ZrCuSiAs(100) slab in P4/nmm, film thickness 3.6 Å
functional: PBE
remark: doubtful: it includes the strain energy of another functional's geometry
surface energy: 1.4 J/m2

Si3CSn2 in P3m1, Bi substituting for Si (next to 1 Si and 3 Sn), 1 in 12
functional: PBEsol
density of states within about 0.4 eV of the Fermi level: 0.222 states/eV per atom